Q: What does B3LYP-D4/C-PCM give for the second intermediate in the aqueous cleavage of the Si-Ge bond of SiH(GeH3)F-GeH3 (a cluster model of SiGe) by water (3 further explicit waters, in pure water, associative path; at this point: with the bond broken and a new group on the center)?
A: The Si(central)–Ge(leaving) bond length is 4.313 Å, the new Si–O bond length is 1.647 Å and the angle between the newly formed bond and the leaving-group bond is 40 °.